| Formula | Symmetry | Method | Result |
|---|---|---|---|
| Co₃V₂O₈ | Cmc2₁, no. 36 | r2SCAN+U | effective electron mass in the a direction 2.8 mₑ; electron effective mass along [010] 6.2 mₑ; electron effective mass along [001] 9.3 mₑ |
| CsMnH₃ | P6₃/mmc, no. 194 | r²SCAN | in-plane electron effective mass m*ab 1.4 mₑ; electron effective mass along [001] 0.62 mₑ |
| C₁₀H₄O₄Pb | P-1, no. 2 | r2SCAN+rVV10 | electron effective mass along a direction 8° from [1−11] 2.6 mₑ; electron effective mass along a direction 27° from [10−1] 6.5 mₑ; electron effective mass along a direction 14° from [011] 13 mₑ |
| CsMnCrF6 | P312 | r2SCAN+U | in-plane electron effective mass m*ab 13 mₑ; electron effective mass along [001] 47 mₑ |
| BaCuNiF₇ | C2, no. 5 | r2SCAN+U | electron effective mass along [010] 7.8 mₑ; electron effective mass along [001] 9.7 mₑ |
| Nd₂Mo₄O₁₅ | P-1, no. 2 | r²SCAN | me* at 4° from a 21 mₑ |
| C₁₄H₆AgN₇O₃ | Cm, no. 8 | r2SCAN+rVV10 | electron effective mass along a direction 14° from [101] 1.8 mₑ; electron effective mass along a direction 9° from [10−1] 9.0 mₑ; electron effective mass along [010] 25 mₑ |
| Ta₂O₅ | Pmmn, no. 59 | r²SCAN | electron effective mass along [001] 0.30 mₑ; effective electron mass in the a direction 0.40 mₑ; electron effective mass along [010] 8.6 mₑ |
| AsS₅F | P1, no. 1 | r2SCAN+rVV10 | me* at 5° from a 0.38 mₑ; effective electron mass along a direction 8° from [010] 0.96 mₑ; electron effective mass at 4° from the normal to the ab plane 2.2 mₑ |
| RbYGeS4 | P21/m | r2SCAN+rVV10 | electron effective mass along [010] 0.44 mₑ; effective electron mass in the a direction 0.88 mₑ; electron effective mass perpendicular to the ab plane 37 mₑ |
| SiSe₂ | I-42d, no. 122 | r2SCAN+rVV10 | in-plane electron effective mass m*ab 0.73 mₑ; electron effective mass along [001] 0.44 mₑ |
| AgFe2GaTe4 | I-42m | r2SCAN+rVV10 | in-plane electron effective mass m*ab 1.5 mₑ; electron effective mass along [001] 1.4 mₑ |
| C₁₀H₄Br₂N₄S₄ | P2₁/c, no. 14 | r2SCAN+rVV10 | electron effective mass along [001] 0.98 mₑ; electron effective mass along [010] 1.9 mₑ |
| Ba₃Sc₂O₅I₂ | I4/mmm, no. 139 | r2SCAN+rVV10 | in-plane electron effective mass m*ab 0.58 mₑ |
| TlPuGeS₃ | P2₁/m, no. 11 | r2SCAN+rVV10 | electron effective mass along [010] 0.42 mₑ; electron effective mass along a direction 13° from [101] 3.1 mₑ; electron effective mass along a direction 13° from [10−1] 11 mₑ |
| LaBiAl2O6 | Imm2 | r²SCAN | electron effective mass along [001] 0.34 mₑ; effective electron mass in the a direction 0.41 mₑ; electron effective mass along [010] 0.52 mₑ |